{"compound": "GaFe2CuTe4", "space_group": "I-42m", "method": "UppASD on a fit to orders in HSE06", "remark": "near the ordering temperature", "frequency of the highest-energy spin-wave excitations at 300 K [THz]": 10.1}